DFT results

At the PET-OMAD-S (machine-learned potential) level, tetragonal Ni<sub>2</sub>PdSn (P4/mmm, tetragonal) shows a mean atomic volume of 13.6 Å³/atom.